First-principles data

MgGa<sub>2</sub>S<sub>4</sub> (I-4) by r²SCAN+rVV10 -> electron band mass 0.31 mₑ
P<sub>4</sub>S<sub>16</sub> (P-1) by r²SCAN+D4 -> electron band mass 3.63 mₑ
NaCr5Se8 (C2/m) by r2SCAN -> electron band mass 0.88 mₑ
CuNbS<sub>3</sub> (Pnma) by r²SCAN+rVV10 -> electron band mass 1.56 mₑ
H3Br4O2Cl (P1) by r2SCAN -> electron band mass 1.69 mₑ
LuTaO<sub>4</sub> (P2<sub>1</sub>) by r2SCAN -> electron band mass 1.50 mₑ
K<sub>3</sub>NaW<sub>2</sub>Tc<sub>2</sub>O<sub>12</sub> (I-42d) by r²SCAN+rVV10 -> electron band mass 2.38 mₑ
Gd2OsO7 (Cmcm) by r2SCAN -> electron band mass 4.21 mₑ
BeGa<sub>2</sub>S<sub>4</sub> (I-4) by r2SCAN -> electron band mass 0.51 mₑ